Simulation summary

At the r²SCAN+rVV10 level, initially bare Ru(0001), after adsorbing 5.3 N per nm² (0.76 nm² cell) shows a mean Bader charge before modification of surface Ru bonded to 1 N of the added atoms of -0.06 e, a ⟨q_Bader⟩ after modification, surface Ru coordinated by 1 added N of 0.26 e, a mean d(Ru–Ru) of intact back bonds, pre-modification, surface Ru receiving 1 added N of 2.656 angstrom and a mean bond distance from surface Ru carrying 1 added N to its back-bonded Ru neighbours, intact bonds, after modification of 2.668 angstrom.
According to HSE06 hybrid DFT, the point defect Cl_i in hexagonal molybdenum ditelluride (remark: a lower state may be missing; this method missed its lab check) has a maximum stable charge state of 1 e and a lowest thermodynamically stable charge state of -1 e.
According to ωB97M-V//ωB97X-D3(BJ), the ligand-exchange pathway from MoO2Cl2 + SiH(CH3)3 to MoH(O)2Cl + SiCl(CH3)3 in the gas phase (remark: not checked against measurements) has an enthalpy of activation at 298 K (singlet pathway, from separated reactants) of 74.5 kJ mol⁻¹.
According to r²SCAN-D4//ωB97X-D3(BJ), the dissociation of an isolated TaCl(NH2) molecule into Ta(NH2) and Cl⁻ upon capture of a free electron (remark: not checked against measurements; a ground state's spin is unsure) has a thermochemical threshold at 0 K of 1.54 eV.
At the B2GP-PLYP-D3(BJ)//ωB97X-D3(BJ) level, gaseous Hf(NMe2)3(OH) (name: tris(dimethylamido)(hydroxo)hafnium) (remark: not checked against measurements) shows a vertical ionization potential of 7.79 eV and an IP_ad of 7.04 eV.
At the HSE06-D3(BJ)//r²SCAN+rVV10 with a ωB97M-V cluster correction level, the etch step (*Si)GeHCl2 + HCl(g) → *SiH + GeHCl3(g) (HCl breaking the last Ge-Si back bond) on Si(111) surface with each topmost Si atom bonded to one H atom (in-plane cell area of 1.15 nm²) (remark: r2SCAN+rVV10 missed its lab check on barriers) shows an activation barrier relative to the adsorbed reactants of 2.26 eV, a barrier height relative to the separated reactants of 2.02 eV and a ΔE‡_rev (adsorbed products → TS) of 2.30 eV.
According to HSE06 on r²SCAN geometries, an H atom (neighbours Zn at 1.80 Å (which has 3 O), In at 1.87 Å (4 O); nearest O at 2.79 and 2.91 Å) at an O vacancy holding one H (charge 0; as H on metal; the missing O was bonded to 2 In and 1 Zn; nearest metals Zn at 1.9 Å, In at 2.2 Å, In at 2.2 Å, In at 3.2 Å and Zn at 3.2 Å) in amorphous InGaZnO4 of low density (5.53 g/cm³) (remark: a learned potential made the glass; it may ionize in a larger cell; this form is never the stable one in HSE06) has an atomic s spin population ρs in the PAW sphere of 0.009 electrons.
According to r²SCAN+rVV10, La substitutional at the W site of freestanding single-layer 2H-WSe2 (remark: such values missed their lab check) has an ε(−/2−) − Ev of 1.61 eV, an Ec − ε(−/2−) of 0.09 eV and a position of the -1/-2 defect transition level relative to E_vac of -3.73 eV.